Simulation summary

Q: What does r²SCAN+rVV10 give for Sn6As2Te3Se (space group C2/m)?
A: The colour parameter L* is 88, the CIELAB a* is 1, the b* value is 2 and the chroma C* is 2.

Q: What does r²SCAN+rVV10 give for Cs2AgInAt6 (space group Fm-3m)?
A: The colour parameter L* is 45, the CIELAB a* is 6, the b* value is -9 and the chroma C* is 11.